DFT results

We ran DFT (r2SCAN) on δ′-NbN (No. 194) (+1% isotropic strain within the (11-20) plane) and found that its lowest zone-center optical phonon frequency (negative if imaginary) is 166.9 cm⁻¹.